HfSe [I41md] by DFT-r2SCAN => V_zz at the Hf nucleus 6.01 ×10²¹ V/m², electric field gradient asymmetry η at the hafnium nucleus 0.17, size of the Hf NMR quadrupolar coupling C_Q 489 MHz, Hf NQR frequency ν_NQR (highest line) 105 MHz, V_zz at the Se nucleus 3.80 ×10²¹ V/m², electric field gradient asymmetry η at the selenium nucleus 0.51
K2Th2S5 [Cmce] by r2SCAN+rVV10 => computed minimum direct band gap 1.54 eV, computed SOC-corrected band gap 1.43 eV
Ge2IrTb [Immm, #71] by DFT-r2SCAN => elastic constant C44 72.0 GPa, elastic constant C55 40.5 GPa, elastic constant C66 63.7 GPa
Ag2BiPd [F-43m, #216] by DFT-r2SCAN => D(E_F) 0.26 per eV per atom
Bi2K3ScTe6 [C2/m, #12] by DFT-HSE06 => computed minimum direct band gap 2.31 eV, computed SOC-corrected band gap 1.37 eV, computed lowest direct energy gap with spin–orbit effects 1.59 eV
Ti5C4N [R-3m] by DFT-r2SCAN => volume-normalized absorption cross section of a small nanosphere in water (400–700 nm) 11 μm²/μm³, volume-normalized absorption cross section of a small nanosphere in water (700–1350 nm) 7.5 μm²/μm³
La6Zn5Ge [Cmmm] by DFT-r2SCAN => Ge 4s orbital occupancy per atom 1.4, band center ε_4s − E_F of occupied Ge states -8.04 eV, Ge 4p orbital occupancy per atom 2.9, band center ε_4p − E_F of occupied Ge states -1.77 eV
Co2NiTe6 [P-31m, #162] by r2SCAN+rVV10 => mean ε2 over 800–2500 nm (interband only, no Drude term) 27